Simulation summary

We ran DFT-PBEsol on neutral lithium in an interstitial position in ordered AlAs0.75Sb0.25 [P3m1] (64-atom simulation cell, with respect to the elemental phases) and found that its E_form is 0.24 eV. When a neutral vacant nitrogen site (site 1 of 4) in Y6ScGaN8 [P2/m] (32-atom simulation cell, with respect to the elemental phases) is calculated with DFT (LDA) (remark: doubtful: it includes the strain energy of another functional's geometry), the E_form is 2.99 eV. When neutral copper in an interstitial position in TaWSSe3 [P-3m1] (36-atom simulation cell, with respect to the elemental phases) is calculated with DFT (LDA) (remark: doubtful: it includes the strain energy of another functional's geometry), the E_form is 0.44 eV. We ran mBEEF on a neutral bismuth antisite on the copper site in BaCuBi [P-6m2] (24-atom simulation cell, with respect to the elemental phases) (remark: doubtful: it includes the strain energy of another functional's geometry) and found that its E_form is 0.27 eV. We ran SevenNet-0 (machine-learned potential) on a neutral vacant fluorine site in CaYSe2F [P4/nmm] (30-atom simulation cell, with respect to the elemental phases) and found that its E_form is 4.26 eV. When a neutral vacant indium site (site 2 of 3) in ScCu4In3O8 [P2/m] (32-atom simulation cell, with respect to the elemental phases) is calculated with DFT-PBEsol, the E_form is 5.93 eV. We ran DFT-PBEsol on a neutral vacant cobalt site (site 2 of 4) in TaNb2MoCo12 [I4mm] (32-atom simulation cell, with respect to the elemental phases) and found that its E_form is 2.12 eV. We ran TM on a neutral vacant cobalt site in NiCo2Te4 [I41/amd] (28-atom simulation cell, with respect to the elemental phases) (remark: doubtful: it includes the strain energy of another functional's geometry) and found that its E_form is 1.49 eV.